TiNbCAs (space group P-6m2, #187) by rVV10 -> ΔE_f -0.73 eV/atom
InAl2Se3 (space group C2/m) by rVV10 -> conduction-band effective mass 0.24 m_e
HfIrAuIn (space group F-43m, #216) by rMS-RPBEl -> density of states N(E) averaged over approximately E_F ± 0.2 eV 0.531 states/eV per atom, average electron speed at the Fermi level 5.553 10⁵ m/s
2H-niobium(IV) selenide (space group P63/mmc, #194), (0001) biaxial strain, ε = +1.5% by HSE06+D3(BJ) -> computed E_gap 0.00 eV [experimental value: unstrained NbSe2 (2H, P63/mmc): band gap 0 eV (a metal, no gap)]